DFT results

r²SCAN+D3(BJ) gives a sheet of rhombohedral zinc thioindate in R3m, no. 160 (thickness 1 layer) an average nearest-neighbor distance ⟨dNN⟩ of 2.410 Å, an out-of-plane distance between the outermost atoms of 9.436 Å and an a-axis lattice constant of 3.871 Å. vdW-DF-cx predicts that Ga_{Cd} in cadmium dichloride (CdCl2) in C2/m, no. 12 (1 out of 12) has a net spin magnetic moment per cell of 1 μB and a maximum local spin moment of 0.425 μB. PBE+D3(BJ) gives As_{Se} in Hf3S4Se2 in P-3m1, no. 164 (1 out of 8) an a-axis lattice constant of 3.627 Å, a lattice constant c of 17.63 Å, a ⟨dNN⟩ (dopant site, 3-fold coordination) of 2.714 Å and a ΔV/V (per-atom volumes) of -0.606 %. PBE+D3(BJ) predicts that a sheet of ordered In0.5Ga0.5Se in Pm, no. 6 (2-layer stack) has an ionisation energy of 5.6 eV. PBEsol gives Br_{S} in a sheet of HfTiS2Se2 (-1.6% in-plane biaxial strain, 12.5% Br doping) an out-of-plane distance between the outermost atoms of 3.292 Å, a ⟨dNN⟩ (dopant site, 3-fold coordination) of 2.728 Å and a relative change in area per atom of 0.000 %. PBE predicts that ordered In1.5Al0.5O3 in Cm, no. 8 has an orientationally averaged effective hole mass (harmonic average) of 1.506 m0. PBEsol gives v_{Sn}^0 (site 1 of 3) in ordered Si0.5Sn0.5 in Imm2, no. 44 (Si-rich environment, 30 atoms per supercell) a defect formation enthalpy ΔHf of 1.2 eV. PBE predicts that a (101) film of AgAu (about 10 Å thick ({111} on the underlying cubic axes), with Fe for the outermost Ag) has a calculated electronic band gap of 0.0 eV. HSE06@PBE gives InGe2NbO8 in I-4m2, no. 119 a calculated electronic band gap of 5.2 eV. PBEsol predicts that C_{N} (site 2 of 8) in GeSi2N4 in Pm, no. 6 (C doping level: 12.5%) has a calculated largest gap near EF of 1.937 eV and a calculated energy of the lowest unoccupied state relative to the highest occupied state of 0.000 eV. PBEsol gives a NaNCO(11-20) slab in R3m, no. 160 (film 8.6 angstroms in thickness) (remark: doubtful: it includes the strain energy of another functional's geometry) a surface energy γ of 0.2 J m⁻². PBEsol predicts that the gallium aluminum nitride GaAl5N6 in P31m, no. 157 has an E_form of -1.4 eV per atom.